First-principles data

orthorhombic Li$_{3}$PSe$_{4}$ (Pmn2$_{1}$, #31) by PET-OMAD-S (machine-learned potential) -> lowest q = 0 optical phonon frequency ν$_{opt}$ (minus sign if imaginary) 34.21 1/cm
trigonal CaCu$_{2}$Se$_{2}$ (P-3m1, #164) by SevenNet-0 (machine-learned potential) -> lowest q = 0 optical phonon frequency ν$_{opt}$ (minus sign if imaginary) 44.09 1/cm
rhombohedral Y$_{2}$IrCu$_{3}$ (R-3m, #166) by PET-OMat-S (machine-learned potential) -> lowest q = 0 optical phonon frequency ν$_{opt}$ (minus sign if imaginary) 97.36 1/cm
monoclinic C$_{16}$H$_{6}$F$_{4}$N$_{2}$O$_{2}$ (P2$_{1}$/c, #14) by PET-OMat-S+D3(BJ) (machine-learned potential) -> lowest q = 0 optical phonon frequency ν$_{opt}$ (minus sign if imaginary) 48.31 1/cm
ZnAl4P4S (R3m) by DFT (PBEsol) -> lowest q = 0 optical phonon frequency ν$_{opt}$ (minus sign if imaginary) 60.09 1/cm, average electronic part of the relative permittivity 7.872, direction-averaged n(0) 2.806, birefringence n$_{∥}$ − n$_{⊥}$ relative to the optic axis 0.007
rhombohedral C$_{3}$H$_{12}$GaN (R3m, #160) by vdW-DF3-opt1 -> lowest q = 0 optical phonon frequency ν$_{opt}$ (minus sign if imaginary) -65.52 1/cm
monoclinic ScGaInYN$_{4}$ (Pm, #6) by PET-OMat-S (machine-learned potential) -> lowest q = 0 optical phonon frequency ν$_{opt}$ (minus sign if imaginary) 89.95 1/cm
trigonal Nb$_{4}$Ge$_{2}$BC (P312, #149) by MACE-MPA-0 (machine-learned potential) -> lowest q = 0 optical phonon frequency ν$_{opt}$ (minus sign if imaginary) 88.44 1/cm
trigonal SrTaSbO$_{6}$ (P312, #149) by DFT (PBEsol) -> lowest q = 0 optical phonon frequency ν$_{opt}$ (minus sign if imaginary) 86.58 1/cm
C2Cl16Si6 (P-1), at 3 GPa by r²SCAN+D3(BJ) -> lowest q = 0 optical phonon frequency ν$_{opt}$ (minus sign if imaginary) 40.50 1/cm
trigonal Sn$_{6}$GeC$_{5}$ (P3m1, #156) by PET-OMat-S (machine-learned potential) -> lowest q = 0 optical phonon frequency ν$_{opt}$ (minus sign if imaginary) -301.2 1/cm
Zr2VAg (P4/mmm) by N12 -> lowest q = 0 optical phonon frequency ν$_{opt}$ (minus sign if imaginary) 116.8 1/cm
tetragonal PtVGeSi (P4mm, #99) by DFT (PBEsol) -> lowest q = 0 optical phonon frequency ν$_{opt}$ (minus sign if imaginary) 127.0 1/cm
tetragonal FeRu$_{3}$ (I4/mmm, #139) by SevenNet-l3i5 (machine-learned potential) (remark: not the ground state) -> lowest q = 0 optical phonon frequency ν$_{opt}$ (minus sign if imaginary) -28.17 1/cm
tetragonal HfNb$_{5}$MoN$_{7}$ (I4mm, #107) by MACE-MPA-0 (machine-learned potential) -> lowest q = 0 optical phonon frequency ν$_{opt}$ (minus sign if imaginary) 49.06 1/cm
monoclinic Co$_{4}$Pd$_{3}$Mn$_{2}$ (C2/m, #12) by DFT (PBEsol) -> lowest q = 0 optical phonon frequency ν$_{opt}$ (minus sign if imaginary) 122.1 1/cm
TiTaMoIr (F-43m) by DFT (PBEsol) -> lowest q = 0 optical phonon frequency ν$_{opt}$ (minus sign if imaginary) 162.2 1/cm
rhombohedral Zr$_{3}$Cr$_{2}$C$_{2}$N$_{3}$ (R3m, #160) by MACE-MPA-0 (machine-learned potential) -> lowest q = 0 optical phonon frequency ν$_{opt}$ (minus sign if imaginary) -83.09 1/cm
monoclinic ZrCo$_{3}$Ge$_{2}$Si$_{2}$ (Pm, #6) by MACE-MPA-0 (machine-learned potential) -> lowest q = 0 optical phonon frequency ν$_{opt}$ (minus sign if imaginary) 85.70 1/cm
cubic ZrB$_{12}$ (Fm-3m, #225) by DFT (r2SCAN) -> lowest q = 0 optical phonon frequency ν$_{opt}$ (minus sign if imaginary) 195.7 1/cm
monoclinic Ge (C2/m, #12) by DFT (PBEsol) -> lowest q = 0 optical phonon frequency ν$_{opt}$ (minus sign if imaginary) 45.27 1/cm
cubic CaV$_{7}$O$_{12}$ (Im-3, #204) by SevenNet-0 (machine-learned potential) -> lowest q = 0 optical phonon frequency ν$_{opt}$ (minus sign if imaginary) -176.0 1/cm
trigonal InAl$_{5}$P$_{3}$Sb$_{3}$ (P3m1, #156) by PET-OMat-S (machine-learned potential) -> lowest q = 0 optical phonon frequency ν$_{opt}$ (minus sign if imaginary) 30.96 1/cm
Ti8Fe2InGa5 (I4/mmm) by PET-OMat-S (machine-learned potential) -> lowest q = 0 optical phonon frequency ν$_{opt}$ (minus sign if imaginary) 60.66 1/cm